DFT results

3C-carborundum by SevenNet-l3i5 (machine-learned potential) → energy relative to the P3m1 structure -1.21 meV/atom